Hf₄ZnN₃ [P6₃/mmc], Zn-site Cd, 1 in 6 | DFT-r2SCAN | energy of substitution: 0.27 eV
Sr₃AgIn, (001) surface slab, about 11 Å thick ({110} on the underlying tetragonal axes), with Ga for the outermost In | DFT-r2SCAN (remark: doubtful) | density of states within about 0.2 eV of the Fermi energy: 0.899 states/eV per atom
Nb₅Ru (110) surface [P4/mmm], 6.8 Å film | DFT-r2SCAN | work function φ: 4.48 eV
Rh₂ZnSn₄ [R3̄m], Zn-site Ag, 1 in 4 | HSEsol | density of states within about 0.4 eV of the Fermi energy: 0.313 states/eV per atom
Ca₂SCl₂ [R3̄m], 2D sheet, 2 layers | r²SCAN+D3(BJ) | energy of cleavage: 0.20 J m-2
Mn₂Cl₂BrI [Cm], neutral antisite Br on the I sublattice, 24-atom cell, from the pure elements | vdW-DF-cx (remark: doubtful: it includes the strain energy of another functional's geometry) | energy of formation: -0.52 eV
IrIn₈O₈ [I4/mmm], neutral O vacancy defect, 34-atom cell | DFT-HSE06 | net spin magnetisation per cell: 0.000 μ_B | largest local magnetic moment (spin contribution): 0.000 μ_B
La3Au2As4 [C2/m], (010) surface, 8.4 Å film | DFT-PBEsol | surface energy: 0.96 J m-2